DFT results

TASK predicts that H interstitial close to the Ge(001)/GeO2 interface (4.2 Å into the Ge from interface 1, bonded to 2 Ge at charge +1, bonded to 1 Ge at charge -1) (remark: one site in one model; a metastable level in HSE06; the same calculation in HSE06 missed its lab check) has a +1/0 trap level above the germanium valence band edge of 0.21 eV.
r2SCAN+rVV10 gives a short-circuited Mo(110)/wurtzite AlN(0001)/Mo(110) capacitor (6 cation planes thick, bcc Mo strained to fit the film, abrupt single-domain model) (remark: not checked against measurements; the film is so thin that its interfaces distort its middle) an out-of-plane polarization Pz of the film's central structure, evaluated at zero field with the nonpolar layered hexagonal phase as the reference of 137.3 μC/cm², an electric flux density at the center of the film of 139.5 μC/cm² and a perpendicular strain ε⊥ at the centre of the film, measured from bulk with the same in-plane lattice of 0.2 %.
LAK on r2SCAN geometries gives a Zn atom (bonded to 4 O at 1.97 to 2.07 Å) in amorphous oxide of In and Zn in the atomic ratio 1:3 (defect-free, quenched sample 4) (remark: such values missed their lab check; a learned potential made the glass) a ⁶⁷Zn quadrupolar coupling constant C_Q of 13.4 MHz.
PBEsol on r2SCAN+rVV10 geometries gives a short-circuited Pd(001)/PbTiO3(001)/Pd(001) capacitor with a tetragonal P4mm film (17 cation planes thick, ending in PbO, fcc Pd strained to fit the film, abrupt single-domain model) (remark: not checked against measurements) an internal electric field along the film normal (positive along the polarization) of -2.1 MV/cm.